1. zuktamrurite (FeP2), conduction electrons: HSE06 + SOC maximum S²σ/τ at room temperature 11 ×10¹⁰ W/(m K² s), maximum S²σ/τ at 600 K 33 ×10¹⁰ W/(m K² s), maximum S²σ/τ at 900 K 65 ×10¹⁰ W/(m K² s)